{"compound": "tetragonal Mn2Hg5", "space_group": "P4/mbm", "method": "r2SCAN", "ε_1 at 633 nm": -13, "dielectric loss factor ε″ at 633 nm wavelength": 28}